LDA predicts that neutral interstitial Rb (Rb_i) in Rb2SeCl6 in Fm-3m, no. 225 (36-atom simulation cell) (remark: doubtful: a missing or small moment may come from starting with too little spin, or none) has a net spin moment of the cell of 0.001 μB and a largest spin moment on one atom of 0.000 μB.
r2SCAN+rVV10 predicts that a Mn substitutional on Te (Mn_Te) in beta-TeO3 (doped with 12.5% manganese) has a net spin moment of the cell of 1 μB and a largest spin moment on one atom of 2.054 μB.
PBEsol predicts that a neutral In vacancy (site 3 of 3) in In3Ga5Sb8 in P3m1 (48-atom cell) (remark: doubtful: the moment doesn't fit the electron count, so bands are partly filled on this k-mesh) has a net spin moment of the cell of 0.581 μB and a largest spin moment on one atom of 0.075 μB.
rev-vdW-DF2 gives a La substitutional on W (La_W) in 2H-WS2 in P63/mmc, no. 194 (1 in every 8 substituted) (remark: doubtful: the moment doesn't fit the electron count, so bands are partly filled on this k-mesh) a net spin moment of the cell of 1.824 μB and a largest spin moment on one atom of 0.255 μB.
HSE06+D3(BJ) gives a Bi substitutional on vanadium (Bi_V) (next to 6 Se) in Mo2V2S3Se5 in P3m1, no. 156 (1 in every 6 substituted) a net spin moment of the cell of 5.421 μB and a largest spin moment on one atom of 1.307 μB.
r²SCAN predicts that a Sb substitutional on Se (Sb_Se) (6-fold site) in BaMnZnSe3 in Cmcm, no. 63 (1 in every 18 substituted) (remark: not the ground state) has a net spin moment of the cell of 29 μB and a largest spin moment on one atom of 4.598 μB.
optB88-vdW predicts that a N substitutional on O (N_O) (4-fold site) in Li2HfTeO6 in R3, no. 146 (1 in every 24 substituted) has a net spin moment of the cell of 1 μB and a largest spin moment on one atom of 0.545 μB.
vdW-DF-C09 gives a Cd substitutional on Sn (Cd_Sn) in Sr2SnO4 in Cmce, no. 64 (1 in every 4 substituted) a net spin moment of the cell of 1.976 μB and a largest spin moment on one atom of 0.309 μB.
PBEsol predicts that a Sb substitutional on Pt (Sb_Pt) in Tl2PtCl4Br2 in I4/mmm, no. 139 (1 in every 4 substituted) (remark: doubtful: the moment doesn't fit the electron count, so bands are partly filled on this k-mesh) has a net spin moment of the cell of 0.778 μB and a largest spin moment on one atom of 0.139 μB.
PBEsol predicts that a Ni substitutional on Au (Ni_Au) (site 2 of 2) in Tl2Au4S3 in Pmmn, no. 59 (1 in every 16 substituted) has a net spin moment of the cell of 1 μB and a largest spin moment on one atom of 0.565 μB.
vdW-DF2 predicts that a neutral In vacancy defect (Vac_In) (4-fold site) in MgCdIn4O8 in R3m, no. 160 (28-atom simulation cell) has a net spin moment of the cell of 3 μB and a largest spin moment on one atom of 0.571 μB.
r2SCAN+rVV10 predicts that a B substitutional on C (B_C) in HgFeC4N4S4 in I-4, no. 82 (doped with 12.5% boron) has a net spin moment of the cell of 9 μB and a largest spin moment on one atom of 3.629 μB.
r2SCAN+rVV10 predicts that a neutral Mo vacancy defect (Vac_Mo) in CrMoF6 in R-3, no. 148 (32-atom simulation cell) has a net spin moment of the cell of 18 μB and a largest spin moment on one atom of 2.604 μB.
PBEsol+SOC predicts that a Mn substitutional on Si (Mn_Si) (site 1 of 2) in α-Si3N4 in P31c, no. 159 (1 in every 24 substituted) has a net spin moment of the cell of 2.999 μB, a largest spin moment on one atom of 2.603 μB and a largest orbital moment on one atom, in size of 0.026 μB.
r²SCAN predicts that Mg substituting for Fe in Rb3FeO3 in C2/m (1 in 6) has a net spin moment of the cell of 4 μB and a largest spin moment on one atom of 3.677 μB.
PBEsol gives a Sn substitutional on Y (Sn_Y) in M-type YTaO4 (1 in every 4 substituted) (remark: doubtful) a net spin moment of the cell of 0.085 μB and a largest spin moment on one atom of 0.020 μB.